Simulation summary

- I4/mmm titanium hydride (101) deposited on P6₃/mmc AlTi₄N₃(0001): r²SCAN+rVV10 work of separation 3.62 J/m², shortest distance across 1.87 Å, contact potential -0.71 eV
- nickel(001)/lanthanum oxide (0001) interface: r²SCAN+rVV10 (remark: this method failed a lab check: a work of adhesion's change between two substrates) work of separation 1.52 J/m², work of adhesion (at most twice the metal's surface energy) 1.52 J/m², contact angle 119 degrees
- I4/mmm zirconium trialuminide (001) deposited on I-42m copper cadmium tin sulfide (001): r²SCAN+rVV10 (remark: this method failed a lab check: work of separation) work of separation 1.61 J/m²
- Pm-3m MgAg(110) deposited on Pm-3m strontium titanate (110): r²SCAN+rVV10 (remark: this method failed a lab check: work of separation) work of separation 1.41 J/m²
- P6₃/mmc hafnium(10-11) deposited on P2₁/c tricalcium tungstate (10-1): r²SCAN+rVV10 (remark: this method failed a lab check: work of separation) work of separation 2.74 J/m²
- Cmcm strontium pyrotantalate (010) deposited on F-43m indium phosphide (100): r²SCAN+rVV10 work of separation 0.73 J/m², shortest distance across 2.26 Å, interface dipole -0.34 eV
- P-3m1 Sb₂Te(0001) deposited on P-3m1 Hf₂N₂S(0001): r²SCAN+rVV10 (remark: this method failed a lab check: work of separation) work of separation 0.38 J/m²
- TiNbSe₄ in bilayer form: r²SCAN+rVV10 (remark: this method failed a lab check: work of separation) work of separation 0.352 J/m²
- P-6m2 InSe(0001) on I-42d SiO2(001): r²SCAN+rVV10 work of separation 0.68 J/m², shortest distance across 2.08 Å, interface dipole -2.15 eV
- P6₃/mmc Ta₂GaC(0001) deposited on P6₃/mmc Ti₂GaC(0001): r²SCAN+rVV10 work of separation 5.58 J/m², shortest distance across 2.95 Å, contact potential 0.29 eV
- I-4 zinc indium selenide (100) deposited on P4/nmm thorium oxysulfide (001): r²SCAN+rVV10 work of separation 0.35 J/m², shortest distance across 2.64 Å, interface dipole 0.35 eV
- Pmmn Cu3Al(100) on I4/mcm TiSb2(101): r²SCAN+rVV10 work of separation 1.90 J/m², shortest distance across 2.44 Å, contact potential 0.64 eV
- Fddd RuAl₂(001) deposited on Fm-3m zirconia(111): r²SCAN+rVV10 work of separation 1.19 J/m², shortest distance across 1.80 Å, interface dipole 0.58 eV
- I4₁/amd thorium silicate (100) deposited on Fm-3m germanium telluride (111): r²SCAN+rVV10 work of separation 0.42 J/m², shortest distance across 2.07 Å, interface dipole -0.66 eV
- Pm-3m HoMg(100) deposited on Fm-3m calcium(100): r²SCAN+rVV10 work of separation 1.37 J/m², shortest distance across 3.54 Å, contact potential 0.19 eV
- P6₃/mmc Pt₂Si₃(10-10) deposited on I-42d silver aluminum telluride (103): r²SCAN+rVV10 (remark: this method failed a lab check: work of separation) work of separation 0.97 J/m²
- I4₁md tantalum arsenide (001) deposited on P4₂/mnm RuIn₃(001): r²SCAN+rVV10 (remark: this method failed a lab check: work of separation) work of separation 1.05 J/m²
- silver(001)/beryllium aluminate (100) interface: r²SCAN+rVV10 (remark: this method failed a lab check: a work of adhesion's change between two substrates) work of separation 1.22 J/m², work of adhesion (at most twice the metal's surface energy) 1.22 J/m², contact angle 93 degrees
- I4/mmm titanium hydride (112) deposited on C2/m gallium oxide (100): r²SCAN+rVV10 (remark: this method failed a lab check: work of separation) work of separation 1.58 J/m²
- Pbam calcium orthostannate (010) deposited on Fm-3m barium oxide (100): r²SCAN+rVV10 work of separation 1.21 J/m², shortest distance across 2.07 Å, interface dipole 2.55 eV
- Pnma SrCaSn(101) deposited on I4/mmm Ca₄Sb₂O(001): r²SCAN+rVV10 work of separation 0.73 J/m², shortest distance across 3.24 Å, interface dipole -0.46 eV
- P63/mcm Ta5N6(10-10) on Im-3m K(100): r²SCAN+rVV10 work of separation 1.39 J/m², shortest distance across 2.62 Å, contact potential 2.04 eV
- P-3m1 tantalum hemicarbide (01-11) deposited on P4/mmm NbIr(101): r²SCAN+rVV10 work of separation 4.38 J/m², shortest distance across 2.27 Å, contact potential 0.22 eV
- R-3c alumina(01-12) deposited on P-1 calcium pyrovanadate (100): r²SCAN+rVV10 work of separation 1.43 J/m², shortest distance across 1.87 Å, interface dipole 0.99 eV